DFT results

Q: What does r2SCAN give for Cd4SSeTe2 (P-42m) (sheared by +6.75% between the [001] and [100] axes) (remark: without LO-TO splitting)?
A: The highest Γ-point phonon frequency is 239 cm-1.

Q: What does PET-OMAD-S (machine-learned potential) give for Pd4Se (P-42_1c) (+3.6% axial strain in the [001] direction) (remark: without LO-TO splitting)?
A: The highest Γ-point phonon frequency is 231 cm-1.

Task: estimate the MEAM (force field) result for L12 Fe3Pt (Pm-3m) (+3% biaxial strain in the (111) plane, other dimensions held) (remark: without LO-TO splitting).
Answer: highest Γ-point phonon frequency 200 cm-1

Task: estimate the PBEsol result for NbMo2 (Cmmm) (remark: without LO-TO splitting).
Answer: highest Γ-point phonon frequency 267 cm-1

Task: estimate the PBEsol result for Ag2Rh5 (I4/mmm) (remark: without LO-TO splitting).
Answer: highest Γ-point phonon frequency 239 cm-1

Task: estimate the PBEsol result for La2FeCoO6 (R-3) (remark: without LO-TO splitting).
Answer: highest Γ-point phonon frequency 597 cm-1

Q: What does PET-OMat-S (machine-learned potential) give for Mn5Pt (Cmmm) (remark: without LO-TO splitting)?
A: The highest Γ-point phonon frequency is 235 cm-1.

Task: estimate the PBEsol result for CaZnBr2 (R-3m) (in the unit cell of CaHgBr2) (remark: without LO-TO splitting).
Answer: highest Γ-point phonon frequency 242 cm-1

Task: estimate the r2SCAN result for BaSr3Zn2 (P4mm) (+1% axial strain in the [001] direction) (remark: without LO-TO splitting).
Answer: highest Γ-point phonon frequency 112 cm-1

Task: estimate the optB88-vdW result for Ga2TeSe (R3m) (remark: without LO-TO splitting).
Answer: highest Γ-point phonon frequency 287 cm-1

Q: What does PBEsol give for Zn2In (Pmmn) (remark: without LO-TO splitting)?
A: The highest Γ-point phonon frequency is 220 cm-1.

Task: estimate the PBEsol result for SrGaP (P4/nmm) (remark: without LO-TO splitting).
Answer: highest Γ-point phonon frequency 361 cm-1

Task: estimate the PET-OMat-S (machine-learned potential) result for Cs3RbTe2 (P-4m2) (+1.5% equibiaxial strain in (001)) (remark: without LO-TO splitting).
Answer: highest Γ-point phonon frequency 71 cm-1

Q: What does r2SCAN give for LiHgBiF6 (P3) (+1% axial strain in the [0001] direction) (remark: without LO-TO splitting)?
A: The highest Γ-point phonon frequency is 415 cm-1.

Task: estimate the PBEsol result for As2Te5 (Fdd2) (remark: without LO-TO splitting).
Answer: highest Γ-point phonon frequency 211 cm-1

Q: What does PET-OMat-S (machine-learned potential) give for Li4Cl3Br (Pm-3m) (-1.2% equibiaxial strain in (001)) (remark: without LO-TO splitting)?
A: The highest Γ-point phonon frequency is 300 cm-1.

Q: What does PBEsol give for Hg6ZnS2Se5 (R3m) (in the unit cell of Cd6ZnS2Se5) (remark: without LO-TO splitting)?
A: The highest Γ-point phonon frequency is 268 cm-1.

Task: estimate the PET-OMAD-S (machine-learned potential) result for Li2PdH6 (Fm-3m) (remark: without LO-TO splitting).
Answer: highest Γ-point phonon frequency 1991 cm-1

Q: What does PBEsol give for Al3AsSb2 (I-4m2) (remark: without LO-TO splitting)?
A: The highest Γ-point phonon frequency is 350 cm-1.

Q: What does r2SCAN give for Pt3Cu2Ge (Cmmm) (remark: without LO-TO splitting)?
A: The highest Γ-point phonon frequency is 211 cm-1.

Q: What does r2SCAN+rVV10 give for Hf2ZrMoSe8 (C2/m) (remark: not the ground state; without LO-TO splitting)?
A: The highest Γ-point phonon frequency is 245 cm-1.

Task: estimate the PBEsol result for SrPb3S4 (R-3m) (remark: without LO-TO splitting).
Answer: highest Γ-point phonon frequency 245 cm-1

Task: estimate the PBEsol result for RuGe2 (C2/m) (remark: without LO-TO splitting).
Answer: highest Γ-point phonon frequency 333 cm-1

Task: estimate the PBEsol result for Zr2AlSi2 (Immm) (remark: without LO-TO splitting).
Answer: highest Γ-point phonon frequency 441 cm-1